- Ni2Al3 (P-3m1), F_i migration, in the slowest direction, along [001]: r2SCAN + harmonic transition-state theory (remark: not checked against measurements; the barrier within one plane is at rougher settings; one saddle of the network is mostly a move of host atoms, with an assumed prefactor; one hop wasn't confirmed by a DFT saddle, so a barrier may be higher; reaching this path from the most stable site may cost more) log10 of the diffusivity in m²/s (100 °C) -52.8, log10 of the diffusivity in m²/s (400 °C) -31.7, log10 of the diffusivity in m²/s (800 °C) -22.0, activation energy of diffusion (Arrhenius slope at 400 °C) 3.49 eV, log10 of the diffusion prefactor D0 in m²/s (400 °C) -5.6
- zirconium disilicide (Cmcm), Ar_i migration, at rest Ar takes a site of Si and pushes that atom out, in the slowest direction, along [010]: PBEsol + harmonic transition-state theory on rescaled r2SCAN geometries and vibrations (remark: not checked against measurements; the small cell strains the saddle, raising its energy; one saddle of the network is mostly a move of host atoms, with an assumed prefactor; most of the impurity would be trapped at vacancies, so a measured diffusivity would be lower; reaching this path from the most stable site may cost more) log10 of the diffusivity in m²/s (100 °C) -57.1, log10 of the diffusivity in m²/s (400 °C) -34.6, log10 of the diffusivity in m²/s (800 °C) -24.2, activation energy of diffusion (Arrhenius slope at 400 °C) 3.73 eV, log10 of the diffusion prefactor D0 in m²/s (400 °C) -6.6